Calculated properties

When tetragonal sodium lead antimonide (NaPbSb) (No. 129) is calculated with DFT-PBEsol, the wavenumber of the lowest-lying optical phonon at the Brillouin zone centre (negative if imaginary) is 29.31 cm-1.
When monoclinic aluminum bismuth sulfide (AlBiS2) (No. 13) is calculated with PET-OMat-S (machine-learned potential), the wavenumber of the lowest-lying optical phonon at the Brillouin zone centre (negative if imaginary) is 29.34 cm-1.
We ran DFT-PBEsol on monoclinic Mg4PbTe2Se3 (No. 8) and found that its wavenumber of the lowest-lying optical phonon at the Brillouin zone centre (negative if imaginary) is 29.36 cm-1, its ⟨ε∞⟩ is 6.144 and its static refractive index n(0) averaged over directions is 2.479.
We ran DFT-PBEsol on tetragonal zirconium nickel silicide (ZrNi2Si2) (No. 139) (-0.75% (110) biaxial strain) and found that its wavenumber of the lowest-lying optical phonon at the Brillouin zone centre (negative if imaginary) is 168.5 cm-1.
We ran DFT-HSE06 on tetragonal magnesium boron nitride (No. 123) (+1.5% (001) biaxial strain) and found that its wavenumber of the lowest-lying optical phonon at the Brillouin zone centre (negative if imaginary) is 151.6 cm-1.
When NiAs-type niobium monosulfide (No. 194) (-2% [1-100] uniaxial strain) is calculated with MACE-MPA-0 (machine-learned potential), the wavenumber of the lowest-lying optical phonon at the Brillouin zone centre (negative if imaginary) is 124.7 cm-1.
We ran r2SCAN+rVV10 on trigonal GeSn2S2Se4 (No. 156) (with the lattice vectors of NbSn2S2Se4) and found that its wavenumber of the lowest-lying optical phonon at the Brillouin zone centre (negative if imaginary) is 19.94 cm-1.
We ran PET-MAD-S 1.6 (machine-learned potential) on rhombohedral KNS3 (No. 160) and found that its wavenumber of the lowest-lying optical phonon at the Brillouin zone centre (negative if imaginary) is 31.39 cm-1.
When cubic Ta2MoIr intermetallic (No. 225) (with the lattice vectors of Ta2NbIr) is calculated with DFT-r2SCAN, the wavenumber of the lowest-lying optical phonon at the Brillouin zone centre (negative if imaginary) is 125.7 cm-1.
We ran DFT (LDA) on cubic ScPdCuSn intermetallic (No. 216) and found that its wavenumber of the lowest-lying optical phonon at the Brillouin zone centre (negative if imaginary) is 109.6 cm-1.
When rhombohedral Al5N2P2As (No. 160) is calculated with DFT-PBEsol, the wavenumber of the lowest-lying optical phonon at the Brillouin zone centre (negative if imaginary) is 50.69 cm-1.
When trigonal Al2BAs3 (No. 156) is calculated with DFT-PBEsol, the wavenumber of the lowest-lying optical phonon at the Brillouin zone centre (negative if imaginary) is 61.39 cm-1, the direction-averaged lattice contribution to the thermal conductivity at room temperature is 30.07 W/(m K), the in-plane (⊥ c) lattice thermal conductivity at room temperature is 31.90 W/(m K), the κL along the c axis at room temperature is 26.39 W/(m K) and the lattice thermal conductivity (κxx + κyy + κzz)/3 at room temperature with one isotope per element is 30.24 W/(m K).
When BaMgAsBr (P4/nmm) (+2% biaxial strain in the (110) plane) is calculated with vdW-DF3-opt1, the wavenumber of the lowest-lying optical phonon at the Brillouin zone centre (negative if imaginary) is 40.25 cm-1.
When ceria (CeO2) (No. 225) is calculated with DFT-PBEsol, the wavenumber of the lowest-lying optical phonon at the Brillouin zone centre (negative if imaginary) is 279.8 cm-1.
We ran DFT-HSE06 on orthorhombic SrCuZn2Ga intermetallic (No. 44) and found that its wavenumber of the lowest-lying optical phonon at the Brillouin zone centre (negative if imaginary) is 73.27 cm-1.
When Sn4S3Se (P4/mmm) is calculated with DFT-PBEsol, the wavenumber of the lowest-lying optical phonon at the Brillouin zone centre (negative if imaginary) is -48.79 cm-1.